Computed values

Task: estimate the r²SCAN result for In4BN4As (space group R3m, #160) (at 1 GPa).
Answer: V/N 15.8 Å³/atom